Calculated properties

At the hybrid DFT (HSE06) level, In2Ga3Al2N7 in Cm shows a formation energy from the elements of -0.6 eV atom⁻¹. At the DFT (r2SCAN) level, the (001) surface of Ni8Al in I4/mmm (3.5 Å film) shows a magnetic moment per atom of 0.5 μ_B/atom. At the DFT (r2SCAN) level, Si3C(001) surface in Cmcm (6.6-Å-thick slab) shows an average distance from each atom to its closest neighbor of 1.845 Å, an extent of the slab's atomic coordinates along the surface normal of 4.970 Å and a minimum distance between any two atoms of 1.783 Å. At the hybrid DFT (HSE06) level, AuAsTe(001) surface in C2/m (6.6-Å-thick slab) (remark: doubtful: it includes the strain energy of another functional's geometry) shows a surface formation energy of 0.0 J m-2. According to N12-SX, LiLa2O3H(010) surface in Immm (9.3-Å-thick slab) has a theoretical minimum vertical band gap of 2.925 eV. According to DFT (r2SCAN), BaGa2Ge2(10-11) surface in P-3m1 (10.0-Å-thick slab) has a DOS near EF (about ±0.2 eV) of 0.102 states/eV per atom. At the DFT (PBEsol) level, Rb3AuSn4(100) surface in Pmmn (10.6-Å-thick slab) shows a surface formation energy of 0.3 J m-2. At the HSEsol level, V2MoTe6 in C2/m shows a theoretical bandgap of 0.0 eV. According to MACE-MPA-0 (machine-learned potential), La2AuP2O(110) surface in C2/m (4.0-Å-thick slab) has a surface formation energy of 0.9 J m-2. According to r2SCAN+D3(BJ), Mn2CoO6 in C2/m (remark: not the ground state) has an atomic volume of 10 Å³/atom. At the DFT (r2SCAN) level, SrAuAs(11-20) surface in P-6m2 (4.4-Å-thick slab) shows an IP of 3.6 eV. At the DFT (PBEsol) level, magnesium-site indium (In(Mg)) (next to 6 Mg and 8 Y) in Mg3Y4Ga in P4/mmm (substituted fraction x = 1/12) shows a DOS near EF (about ±0.4 eV) of 0.874 states/eV per atom. According to DFT (PBEsol), P substituting for Te (site 1 of 4) in Cd3STe2 in P1 (1 in 8) has a theoretical energy separation between the highest filled and lowest empty states of 0.000 eV. At the optB88-vdW level, Sr2MnO3F in P4/nmm (remark: not the ground state) shows a magnetic moment per atom of 0.6 μ_B/atom. At the r2SCAN+D3(BJ)-ATM level, Hf2SnSe6 in C2/m shows a theoretical max. energy gap near EF of 0.495 eV and a theoretical energy separation between the highest filled and lowest empty states of 0.495 eV. At the DFT (LDA) level, the (11-20) surface of FeCoNi3 in R3m (8.6 Å film) shows a magnetic moment per atom of 1.3 μ_B/atom.